Computed values

Compound  Symmetry  System  Method  Remark  Result
NbSn2S6  C2/m  sheet, 2 layers  r2SCAN+D3(BJ)  -  energy of cleavage 0.33 J/m2
LaTe2S  Cmcm  sheet, 1 layer  optB88-vdW  doubtful  energy of cleavage 0.50 J/m2
monoclinic CoLa  P21/m  -  vdW-DF-C09  -  atomic volume 20.9 Å³/atom
KTi2F7  Cmmm  neutral F vacancy (site 1 of 3), 30-atom cell, from the pure elements  SevenNet-0 (machine-learned potential)  -  formation enthalpy 4.93 eV